Computed values

[r²SCAN+rVV10 shifted to the HSE06 gap] CsTlTiSe3 (C2/m): RI (long-wavelength limit) = 2.37, high-frequency dielectric constant = 5.63, optical constant n at 589 nm = 2.64, birefringence Δn at long wavelengths = 0.290, Δn at 589 nm = 0.326, absorption threshold for vertical transitions at α = 1 μm⁻¹ = 2.35 eV
[r²SCAN shifted to the HSE06 gap] trigonal LiTlSiF6 (P312, trigonal): RI (long-wavelength limit) = 1.50, high-frequency dielectric constant = 2.25, optical constant n at 589 nm = 1.52, birefringence Δn at long wavelengths = 0.001, Δn at 589 nm = 0.001, constringence = 49
[r²SCAN shifted to the HSE06 gap] monoclinic MnScN2 (C2/m, monoclinic): RI (long-wavelength limit) = 3.10, high-frequency dielectric constant = 9.62, optical constant n at 589 nm = 3.59, birefringence Δn at long wavelengths = 0.389, Δn at 589 nm = 0.429, absorption threshold for vertical transitions at α = 1 μm⁻¹ = 1.97 eV
[r²SCAN+rVV10 shifted to the HSE06 gap] BaS2 (Immm): RI (long-wavelength limit) = 2.11, high-frequency dielectric constant = 4.43, optical constant n at 589 nm = 2.20, birefringence Δn at long wavelengths = 0.320, Δn at 589 nm = 0.355, absorption threshold for vertical transitions at α = 1 μm⁻¹ = 2.48 eV
[r²SCAN+rVV10 shifted to the HSE06 gap] triclinic C16H15ClN2O2S (P-1, triclinic): RI (long-wavelength limit) = 1.84, high-frequency dielectric constant = 3.38, optical constant n at 589 nm = 1.90, birefringence Δn at long wavelengths = 0.269, Δn at 589 nm = 0.314, constringence = 18
[r²SCAN+U shifted to the HSE06 gap] monoclinic NaCr2Cl6 (C2/m, monoclinic): RI (long-wavelength limit) = 2.68, high-frequency dielectric constant = 7.19, optical constant n at 589 nm = 1.88, birefringence Δn at long wavelengths = 1.852, Δn at 589 nm = 0.275, absorption threshold for vertical transitions at α = 1 μm⁻¹ = 0.56 eV
[r²SCAN+rVV10 shifted to the HSE06 gap] rhombohedral K4Pr3NpS8 (R-3m, rhombohedral): RI (long-wavelength limit) = 2.21, high-frequency dielectric constant = 4.87, optical constant n at 589 nm = 2.42, birefringence Δn at long wavelengths = 0.204, Δn at 589 nm = 0.397, absorption threshold for vertical transitions at α = 1 μm⁻¹ = 1.88 eV
[r²SCAN+rVV10 shifted to the HSE06 gap] monoclinic FrVTe2 (C2/c, monoclinic): RI (long-wavelength limit) = 2.81, high-frequency dielectric constant = 7.87, optical constant n at 589 nm = 2.17, birefringence Δn at long wavelengths = 0.834, Δn at 589 nm = 0.549, absorption threshold for vertical transitions at α = 1 μm⁻¹ = 0.80 eV